Computed values

formula, case, functional, harmonic wavenumber [cm⁻¹]
otherwise H-covered Si(110), "band of the Ge-H stretch of GeH bonded to Ge and two Si (one mode per cell) at the reacting site before the step Cl* + H* → HCl(g) (at two bonded surface atoms (Ge-Cl and Ge-H)), 1.3 nm² cell", DFT-PBEsol, 2016